Computed values

According to LDA on r2SCAN+rVV10 geometries, a polar o-phase (Pca21) HfO2 (111) film with 6 layers of metal ions and vacuum on both sides (polar axis c, with 1 × (OH⁻ added on the positive face and H⁺ added on the negative face), doped with 1 Si for Hf per 45 Å² cell, dopants in the middle layers) (remark: not checked against measurements; sensitive to the arrangement of H; its sign can depend on which middle layer the dopants took) has an E_vac offset change vs. undoped film (P+ face minus P− face) of 0.32 eV.
According to r2SCAN+rVV10, a polar o-phase (Pca21) HfO2 (111) film with 6 layers of metal ions and vacuum on both sides (polar axis c, 1 OH⁻ on the positive face and 1 H⁺ on the negative face, with 2 Al for Hf and 1 O vacancy per 45 Å² cell, dopants in the middle layers) (remark: not checked against measurements; the doped film is only metastable; sensitive to the arrangement of H; its sign can depend on which middle layer the dopants took) has an E_vac offset change vs. undoped film (P+ face minus P− face) of 0.15 eV.
At the LDA on r2SCAN+rVV10 geometries level, a polar o-phase (Pca21) Hf0.5Zr0.5O2 (111) film with 6 layers of metal ions and vacuum on both sides (polar axis c, Hf and Zr in alternate planes, with 1 × (OH⁻ added on the positive face and H⁺ added on the negative face), doped with 1 Ti for Hf per 45 Å² cell, dopants in the outermost cation layer at the polarization's positive face) (remark: not checked against measurements; sensitive to the arrangement of H) shows an E_vac offset change vs. undoped film (P+ face minus P− face) of 0.09 eV.
At the r2SCAN on r2SCAN+rVV10 geometries level, an isolated AlN(0001) slab of 7 cation planes built from the P6_3mc wurtzite phase (2×2 cell, 3 OH⁻ on the positive face and 3 H⁺ on the negative face, 1 In substituting Al per 33 Å² cell, dopants in the outermost cation layer of the negative face) (remark: not checked against measurements; sensitive to the arrangement of H) shows an E_vac offset change vs. undoped film (P+ face minus P− face) of 0.01 eV.
According to r2SCAN on r2SCAN+rVV10 geometries, a polar o-phase (Pca21) ZrO2 (111) film with 6 layers of metal ions and vacuum on both sides (polar axis c, with 1 × (OH⁻ added on the positive face and H⁺ added on the negative face), doped with 1 La for Zr and 1 interstitial H per 46 Å² cell, dopants in the middle layers) (remark: not checked against measurements; sensitive to the arrangement of H; its sign can depend on which middle layer the dopants took) has an E_vac offset change vs. undoped film (P+ face minus P− face) of -0.17 eV.
According to PBEsol on r2SCAN+rVV10 geometries, a free-standing (100) film of 6 cation layers cut from polar orthorhombic (Pca21) Hf0.5Zr0.5O2 (polar axis c, Hf and Zr in alternate planes, 1×2 cell, bare, doped with 2 Sm for Hf and 1 O vacancy per 51 Å² cell, dopants in the middle layers) (remark: not checked against measurements; the doped film is only metastable; includes a rearrangement of a face; its sign can depend on which middle layer the dopants took) has a vacuum-level offset relative to its undoped value (high-E_vac face minus low-E_vac face, labelled prior to doping) of -0.42 eV.
At the LDA on r2SCAN+rVV10 geometries level, an unsupported (-111) nanosheet comprising 6 cationic layers of m-Hf0.5Zr0.5O2 (P21/c) (Hf and Zr in alternate planes, with 2 H2O taken up on each face, doped with 1 Ge for Hf per 44 Å² cell, dopants in the outermost cation layer at the face with the higher vacuum level before doping) (remark: not checked against measurements; includes a lasting rearrangement of the host; sensitive to the arrangement of H) shows a vacuum-level offset relative to its undoped value (high-E_vac face minus low-E_vac face, labelled prior to doping) of -0.48 eV.
At the r2SCAN on r2SCAN+rVV10 geometries level, a polar o-phase (Pca21) ZrO2 (001) film with 6 layers of metal ions and vacuum on both sides (bulk P ∥ c, 1×2 cell, 2 × [OH⁻(ads) on the +P face, H⁺(ads) on the −P face] + 1 Be_Zr + 1 V_O per 53 Å² cell, central layers doped) (remark: not checked against measurements; includes a rearrangement of a face; sensitive to the arrangement of H; its sign can depend on which middle layer the dopants took) shows an E_vac offset change vs. undoped film (P+ face minus P− face) of -1.55 eV.
At the r2SCAN+rVV10 level, a polar o-phase (Pca21) Hf0.5Zr0.5O2 (001) film with 6 layers of metal ions and vacuum on both sides (P ∥ c, Hf/Zr layer-ordered, 1×2 supercell, passivated by 2 OH⁻ on the +P face and 2 H⁺ on the −P face, 2 Dy_Hf + 1 V_O per 53 Å², dopants in the top cation layer of the −P face) (remark: not checked against measurements; includes a lasting rearrangement of the host; sensitive to the arrangement of H) shows an E_vac offset change vs. undoped film (P+ face minus P− face) of -0.77 eV.
At the LDA on r2SCAN+rVV10 geometries level, a polar o-phase (Pca21) ZrO2 (001) film with 6 layers of metal ions and vacuum on both sides (polar axis ∥ c, per 1×2 cell of 53 Å²: 2 OH⁻ on the positive face, 2 H⁺ on the negative face, 1 Ba-for-Zr substitutions, 1 O vacancy, with Ba in the surface cation layer at the negative end of the polarization) (remark: not checked against measurements; includes a lasting rearrangement of the host; sensitive to the arrangement of H) shows an E_vac offset change vs. undoped film (P+ face minus P− face) of -0.58 eV.
According to r2SCAN+rVV10, an isolated AlN(0001) slab of 7 cation planes built from the P6_3mc wurtzite phase (2×2 cell of 33 Å², terminated by 3 OH⁻ (positive face) and 3 H⁺ (negative face), with 1 Al replaced by Lu in the surface cation layer at the positive face) (remark: not checked against measurements; includes a lasting rearrangement of the host; sensitive to the arrangement of H) has an E_vac offset change vs. undoped film (P+ face minus P− face) of -0.24 eV.
At the r2SCAN on r2SCAN+rVV10 geometries level, an isolated ZnO(0001) slab of 7 cation planes built from the P6_3mc wurtzite phase (2×2 cell, 2 OH⁻ on the positive face and 2 H⁺ on the negative face, 1 Be substituting Zn per 36 Å² cell, dopants in the outermost cation layer of the negative face) (remark: not checked against measurements; sensitive to the arrangement of H) shows an E_vac offset change vs. undoped film (P+ face minus P− face) of 0.06 eV.
At the r2SCAN on r2SCAN+rVV10 geometries level, an unsupported (-111) nanosheet comprising 6 cationic layers of m-ZrO2 (P21/c) (with 2 H2O taken up on each face, doped with 2 N for O and 1 O vacancy per 44 Å² cell, dopants in the second cation layer) (remark: not checked against measurements; sensitive to the arrangement of H) shows a change in vacuum-level discontinuity on dopant incorporation (surface near the dopants minus remote surface) of 0.23 eV.
At the PBEsol on r2SCAN+rVV10 geometries level, a polar o-phase (Pca21) HfO2 (111) film with 6 layers of metal ions and vacuum on both sides (polar axis c, with 1 × (OH⁻ added on the positive face and H⁺ added on the negative face), doped with 1 La for Hf and 1 interstitial H per 45 Å² cell, dopants in the middle layers) (remark: not checked against measurements; sensitive to the arrangement of H; its sign can depend on which middle layer the dopants took) shows an E_vac offset change vs. undoped film (P+ face minus P− face) of -0.17 eV.
According to r2SCAN+rVV10, a free-standing (111) film of 6 cation layers cut from polar orthorhombic (Pca21) ZrO2 (polar axis c, with 1 × (OH⁻ added on the positive face and H⁺ added on the negative face), doped with 1 Ge for Zr per 46 Å² cell, dopants in the middle layers) (remark: not checked against measurements; sensitive to the arrangement of H; its sign can depend on which middle layer the dopants took) has an E_vac offset change vs. undoped film (P+ face minus P− face) of 0.31 eV.
At the r2SCAN on r2SCAN+rVV10 geometries level, a free-standing (111) film of 6 cation layers cut from polar orthorhombic (Pca21) Hf0.5Zr0.5O2 (polar axis c, Hf and Zr in alternate planes, with 1 × (OH⁻ added on the positive face and H⁺ added on the negative face), doped with 2 N for O and 1 O vacancy per 45 Å² cell, dopants in the outermost cation layer at the polarization's positive face) (remark: not checked against measurements; includes a lasting rearrangement of the host; sensitive to the arrangement of H) shows an E_vac offset change vs. undoped film (P+ face minus P− face) of -0.30 eV.
At the r2SCAN+rVV10 level, a freestanding (101)-oriented tetragonal HfO2 (P42/nmc) thin film with a thickness of 6 cation layers (indexed on a 3.6 × 3.6 × 5.2 Å cell, with 2 H2O taken up on each face, doped with 2 Y for Hf and 1 O vacancy per 45 Å² cell, dopants in the outermost cation layer at the face with the lower vacuum level before doping) (remark: not checked against measurements; includes the doped film's leaving its phase; sensitive to the arrangement of H) shows a vacuum-level offset relative to its undoped value (high-E_vac face minus low-E_vac face, labelled prior to doping) of 3.15 eV.
At the LDA on r2SCAN+rVV10 geometries level, a polar o-phase (Pca21) ZrO2 (111) film with 6 layers of metal ions and vacuum on both sides (polar axis c, 1 OH⁻ on the positive face and 1 H⁺ on the negative face, with 1 Sr for Zr and 1 O vacancy per 46 Å² cell, dopants in the middle layers) (remark: not checked against measurements; the doped film is only metastable; sensitive to the arrangement of H; its sign can depend on which middle layer the dopants took) shows an E_vac offset change vs. undoped film (P+ face minus P− face) of 0.11 eV.
According to r2SCAN on r2SCAN+rVV10 geometries, a free-standing (001) film of 6 cation layers cut from polar orthorhombic (Pca21) Hf0.5Zr0.5O2 (polar axis c, Hf and Zr in alternate planes, 1×2 cell, with 2 × (OH⁻ added on the positive face and H⁺ added on the negative face), doped with 2 Ga for Hf and 1 O vacancy per 53 Å² cell, dopants in the outermost cation layer at the polarization's negative face) (remark: not checked against measurements; includes a lasting rearrangement of the host; sensitive to the arrangement of H) has an E_vac offset change vs. undoped film (P+ face minus P− face) of 0.02 eV.
At the r2SCAN on r2SCAN+rVV10 geometries level, a freestanding (101)-oriented tetragonal Hf0.5Zr0.5O2 (P42/nmc) thin film with a thickness of 6 cation layers (indexed on a 3.6 × 3.6 × 5.2 Å cell, Hf and Zr in alternate planes, with 2 H2O taken up on each face, doped with 2 La for Hf and 1 O vacancy per 45 Å² cell, dopants in the middle layers) (remark: not checked against measurements; the doped film is only metastable; sensitive to the arrangement of H; its sign can depend on which middle layer the dopants took) shows a vacuum-level offset relative to its undoped value (high-E_vac face minus low-E_vac face, labelled prior to doping) of -0.04 eV.